DFT results

Compound; Symmetry; Case; Functional; Electronic DOS in a window of about ±0.4 eV centered on the Fermi energy [states/eV per atom]
cubic PdGeTe; P213; neutral Pd antisite on the Te site (PdTe), 24-atom cell; HSE06; 0.308
hexagonal platinum silicide Pt2Si3; P63/mmc; substitutional Re impurity at the Pt site (RePt), 6.25% Re; r2SCAN; 0.258
TiMo5Al2; R-3m; -; HSE06; 0.867
orthorhombic Nb-Au compound NbAu2; Cmcm; -; PBEsol; 0.634
cubic Pd-Cu-Al compound PdCuAl2; Fm-3m; substitutional Ni impurity at the Pd site (NiPd), 1 in 8; r2SCAN+rVV10; 0.196
rhombohedral ordered Si0.5Ge0.25Sn0.25; R-3m; substitutional Co impurity at the Si site (CoSi) (next to 3 Ge and 1 Sn), 1 in 16; MS-B86bl; 0.153
tetragonal Hf-Zr-Ag compound HfZrAg; P4/nmm; neutral vacant Hf site (VHf), 24-atom cell; r2SCAN; 0.849
ZrTi2TaGe2; P4mm; neutral Ta vacancy, 24-atom cell; r2SCAN+SOC; 0.749